Calculated properties

tetragonal PdNiRh$_4$La$_2$B$_2$ in I4/mmm | LAK (remark: doubtful: it includes the strain energy of another functional's geometry) | energy of mixing from LaRh2NiB and LaRh2PdB in the P4/mmm structure -0.146 meV/atom